Computed values

With PBE, we obtain for IrCo (#123) (remark: doubtful: the cell and its end members may not have kept one structure) an alloy formation energy referenced to the Fm-3m phases of iridium and cobalt of 43.83 meV/atom.